Simulation summary

isolated slab with 8 metal-atom layers built from bulk ferroelectric Pca21 ZrO2 in the (101) orientation, c is the polar axis, 1 O per 37 Å² exchanged for F on each surface (2 F per O), faces assigned from the as-cleaved polarization by PBEsol on r2SCAN+rVV10 geometries (remark: not checked against measurements; the film left that phase as it relaxed, and what it became depends on the search; the bare film is only metastable) → reaction energy relative to the bare film per O replaced by 2 F, consuming HF and releasing H2O (negative if favorable) -3.425 eV
c-HfO2 (100) slab in vacuum (Fm-3m, 6 cation layers), each surface carrying 1 added H2O per 25 Å² by PBEsol on r2SCAN+rVV10 geometries (remark: the same calculation in r2SCAN+rVV10 missed its lab check; the film left that phase as it relaxed, and what it became depends on the search; the bare film was held to its symmetry) → mean H2O uptake energy per molecule, relative to the adsorbate-free film (negative if downhill) -4.166 eV
unsupported 6-cation-layer Hf0.5Zr0.5O2 (001) slab cleaved from the antipolar Pbca phase, indexed with a = 10.0 Å, b = 5.2 Å, c = 5.1 Å, Hf and Zr on alternating planes, each surface with 2 NH in place of O per 53 Å² by PBEsol on r2SCAN+rVV10 geometries (remark: not checked against measurements; the bare film is only metastable) → surface functionalization energy per O replaced by NH (from the bare film, reactant NH3, byproduct H2O, negative if downhill) 0.956 eV